Computed values

wz-GaN:Zn,Zr with 4.17% Zn and 4.17% Zr as percentages of all cation sites, stress-free, one quasi-random Ga44Zn2Zr2N48 cell, single domain / PBEsol (remark: not checked against measurements) / elastic constant C11: 325 GPa / elastic constant C12: 129 GPa / elastic constant C13: 99 GPa / elastic constant C33: 350 GPa / elastic constant C44: 85 GPa
Td-NbIrTe₄, r2SCAN structure, axes a < b < c / r2SCAN+SOC + Boltzmann transport with a constant mean free path (remark: the same calculation in r2SCAN missed its lab check; without dispersion, so weakly bound layers or chains may lie too far apart; its Fermi surface is small, so slight doping could change this greatly; so anisotropic that a polycrystal's value can lie far from the mean) / apparent charge-carrier density from the modulus of the mean Hall constant at 295 K: 0.153 ×10²² cm⁻³ / μ_H/λ at 295 K (mean free path λ in nm): 2.09 cm²/(V s)
Me-amd* + SiH* formation from SiHN(C(CH₃)(NCH₃))(CH₃)* on a (111)-oriented Rh surface, Me-amd: N,N'-dimethylacetamidinate / harmonic transition-state theory on r2SCAN+rVV10//rev-vdW-DF2 (remark: the same calculation in rev-vdW-DF2 missed its lab check on barriers; the slab's lower magnetic state isn't used) / log10(k_f/s⁻¹) at 200 °C: 10.4 / log10(k_f/s⁻¹) at 300 °C: 10.9 / log10(k_f/s⁻¹) at 400 °C: 11.2 / log10 of the backward rate constant in site⁻¹ s⁻¹ at 300 °C and unit coverages: 8.7
diamond cubic Si (Fd-3m), Cu on Si's site, charge -1, no free-carrier scattering, 1e20 defects/cm³ / HSE06 (partly with r2SCAN force constants) + T-matrix and Boltzmann transport (remark: the same calculation in r2SCAN missed its lab check on dopants that give free carriers; rough, as its electronic state depends on the k-points; the force constants are rough) / suppression of the phonon thermal conductivity at room temperature: 70 % / defect-induced thermal resistivity at room temperature: 13 m K/kW
Pd₂Si (P-62m), 0.2 at.% excess Si / r2SCAN + transition-state theory with r2SCAN vibrations (remark: this method missed its lab check on diffusion in compounds; the vibrations may not be converged with the k-points; the crystal distorts easily, so it may depend on the cell; may be far off, as the crystal is nearly unstable; a lower path may exist) / log10[D_Pd (cm² s⁻¹)] for net mass transport, not tracer diffusion, at 100 °C, ⊥ c: -23.5 / log10[D_Pd (cm² s⁻¹)] for net mass transport, not tracer diffusion, at 300 °C, ⊥ c: -17.7 / log10[D_Pd (cm² s⁻¹)] for net mass transport, not tracer diffusion, at 400 °C, ⊥ c: -16.0 / in-plane (basal) D_0 for net mass transport of Pd, non-tracer: 2e-07 cm²/s
GaSb, N(Sb) center, in the growth that favours it most, with chemical potentials relative to the elements of -1.03 eV for N and -0.03 eV for Sb / r2SCAN+rVV10 with HSE06 band edges (remark: an unsure finite-size correction; the defect may not keep this charge in a larger cell; not checked against measurements) / formation energy at the VBM for charge state -3: 5.96 eV
amorphous SiO2 with 4.1 OH per nm², reaction O-H* + Ru(EtCp)2 → O-Ru(EtCp)* + EtCpH (Ru(EtCp)2 = bis(ethylcyclopentadienyl)ruthenium) at a full inhibitor layer of tris(dimethylamino)(methyl)silane (bound by SiMe(NMe2)3 + H* → SiC5H15N2* + C2H7N; 1.4 per nm²), 1.45 nm² cell, gas at 10 Pa / transition-state theory on HSE06-D3(BJ)//r2SCAN+rVV10 (remark: not checked against measurements; one patch of a glass that a learned potential made; the slab has a lower form; with estimated vibrations) / Arrhenius activation energy at 250 °C, relative to the adsorbed state: 2.75 eV / log10(k/s⁻¹) from the adsorbed state at 250 °C: -15.4 / log10 of the rate constant of the reverse reaction in s⁻¹ at 250 °C: 4.5 / Arrhenius-form activation energy for release of the gaseous product from the surface at 250 °C: 1.25 eV / log10 k in s⁻¹ for the product desorption step at 250 °C: 5.7 / log10(forward TOF / s⁻¹) at 250 °C, without the back reaction: -21.4
amorphous In-Ga-Zn-O (In:Ga:Zn = 5:1:3), O atom (bonded to 3 In and 1 Zn at 2.01 to 2.25 Å), defect-free, quenched sample 1 / r²SCAN (remark: such values missed their lab check; a learned potential made the glass; the sign means little, as η is near 1) / nuclear quadrupole coupling constant C_Q of ¹⁷O: 1.84 MHz / electric-field-gradient (EFG) asymmetry η: 0.90
tetragonal (P4mm) PbTiO₃(001) sandwiched between short-circuited Pt(001) electrodes, 17 cation planes thick, ending in PbO, fcc Pt strained to fit the film, abrupt single-domain model / PBEsol with a finer k-mesh on r2SCAN+rVV10 geometries (remark: the same calculation in HSE06 missed its lab check) / electron SBH at the interface on the tail side of the polarization vector: 1.14 eV / electron barrier height for polarization directed toward the interface: 0.75 eV / Schottky barrier for holes Φ_Bp (P away from the contact): 0.56 eV / Schottky barrier for holes Φ_Bp (P toward the contact): 0.95 eV
antipolar orthorhombic Hf₀.₅Zr₀.₅O₂ (Pbca) with 12.5 cat.% Gd, 6.25 cat.% Ti and charge-compensating oxygen vacancies (3.12% of O sites), stress-free, one quasi-random Hf13Zr13Gd4Ti2O62 cell / r²SCAN (remark: not checked against measurements; the polar phase is strongly distorted) / ΔE relative to the polar Pca2_1 phase: -3.4 meV per formula unit
amorphous InGaZnO₄, Ga atom (bonded to 5 O; 3.86 Å from the defect) at an O vacancy holding two H (charge +2; as one H on metal and a hydroxyl; the missing O was bonded to 1 In, 1 Ga and 1 Zn; nearest metals Ga at 1.8 Å, In at 2.4 Å, Zn at 2.5 Å, Zn at 3.0 Å and Ga at 3.6 Å) / r²SCAN (remark: not checked against measurements; a learned potential made the glass; without the cell's charged background, about 0.2 eV higher per unit of positive charge; with the core hole its sign may differ) / Ga 1s BE shift (initial state only) vs. mean Ga BE of the defect-free film: 0.49 eV / initial-state Ga 1s core-level shift (CLS) from the same atom's binding energy in the pristine structure: 0.02 eV
amorphous In-Ga-Zn-O (In:Ga:Zn = 1:1:2), Ga atom (bonded to 5 O; to 4 O without the defect; 3.75 Å from the defect) at an O vacancy (charge +2; the missing O was bonded to 2 Ga and 1 Zn; nearest metals Zn at 1.9 Å, Ga at 2.2 Å, Zn at 2.5 Å, Zn at 2.6 Å and Ga at 2.9 Å) / r²SCAN (remark: not checked against measurements; a learned potential made the glass; includes a lasting rearrangement of the glass; without the cell's charged background, about 0.2 eV higher per unit of positive charge; with the core hole its sign may differ) / Ga 1s BE shift (initial state only) vs. mean Ga BE of the defect-free film: -0.07 eV / initial-state Ga 1s core-level shift (CLS) from the same atom's binding energy in the pristine structure: -0.36 eV